According to PBEsol, NbV6Mo2 (space group C2/m) has a lowest optical-branch frequency at the BZ center (negative for an imaginary mode) of 86.88 cm⁻¹. At the HSE06 level, the Ba-Sr-Pd compound BaSr₃Pd (space group #107) (remark: doubtful: it includes the strain energy of another functional's geometry) shows an E_f of -0.3 eV atom⁻¹. According to HSE06, the (001) surface plane of Ti-Al compound TiAl₁₂ (space group #204) (3.8 Å film) (remark: doubtful: it includes the strain energy of another functional's geometry) has a γ_surf of 1.2 J m⁻². At the rSCAN level, CsMnBiCl₆ (cesium manganese bismuth chloride) (space group #149) shows a maximum spin magnetic moment on a single atom of 4.525 μ_B. At the HSE06 level, a P dopant on an O site (site 6 of 6) in Ca₂LaNbO₆ (calcium lanthanum niobium oxide) (space group #7) (1 in 24) shows a length of lattice vector a of 5.653 angstrom, a cell parameter along the b axis of 6.021 angstrom, a lattice constant c of 9.978 angstrom, a d_avg (doped site to nearest atom) of 2.462 angstrom and a per-atom volume change ΔV/V_0 of 3.354 %. At the r²SCAN level, the neutral O vacancy (site 2 of 3) in MgY₂ZrO₆ (magnesium yttrium zirconium oxide) (space group #14) (40-atom cell, from the pure elements) shows an energy of formation of 7.0 eV. According to LDA, a Nb dopant on a Ti site in Ti-V-Fe compound Ti₂V₃Fe (space group #166) (12.5% Nb) has a near-Fermi-level density of states (DOS, window half-width ≈ 0.4 eV) of 0.981 states/eV per atom. At the HISS+SOC level, the (010) surface plane of CdTe (cadmium telluride) (space group #61) (9.2 Å film) shows an electron affinity of 3.5 eV. As measured, CdTe (cubic, F-43m) has an electron affinity of 4.4 eV.